We ran DFT-r2SCAN on the Au_{Al} defect in α-Al2O3 [R-3c] (net spin 1 μB at charge +1 and 2 μB at charge 0) (remark: such values missed their lab check) and found that its relaxation energy (charge +1, from the geometry of charge 0) is 1.14 eV, its Huang Rhys factor (charge +1, from the geometry of charge 0) is 19, its effective phonon energy (charge +1, along the +1/0 configuration coordinate) is 47 meV, its relaxation energy (charge 0, from the geometry of charge +1) is 1.35 eV, its Huang Rhys factor (charge 0, from the geometry of charge +1) is 24 and its effective phonon energy (charge 0, along the +1/0 configuration coordinate) is 47 meV. When the (Zr_{Hf} + La_{Hf}) complex in monoclinic HfO2 [P2_1/c] (net spin 2 μB at charge +1 and 1 μB at charge 0) is calculated with DD-r2SCAN (remark: from an extrapolated curve; such values missed their lab check), the relaxation energy (charge +1, from the geometry of charge 0) is 1.01 eV and the Huang Rhys factor (charge +1, from the geometry of charge 0) is 24. We ran DFT-HSE06 on the Sr_{La} defect in A-La2O3 (net spin 1 μB at charge 0 and 0 μB at charge -1) (remark: the same atoms are lower as another defect; from an extrapolated curve; such values missed their lab check) and found that its relaxation energy (charge 0, from the geometry of charge -1) is 0.97 eV and its Huang Rhys factor (charge 0, from the geometry of charge -1) is 37. We ran HISS on a vanadium-on-titanium substitution in anatase TiO2 [I4_1/amd] (net spin 1 μB at charge 0 and 2 μB at charge -1) (remark: such values missed their lab check) and found that its relaxation energy (charge 0, from the geometry of charge -1) is 1.08 eV, its Huang Rhys factor (charge 0, from the geometry of charge -1) is 17, its effective phonon energy (charge 0, along the 0/-1 configuration coordinate) is 58 meV, its relaxation energy (charge -1, from the geometry of charge 0) is 1.20 eV, its Huang Rhys factor (charge -1, from the geometry of charge 0) is 19 and its effective phonon energy (charge -1, along the 0/-1 configuration coordinate) is 58 meV.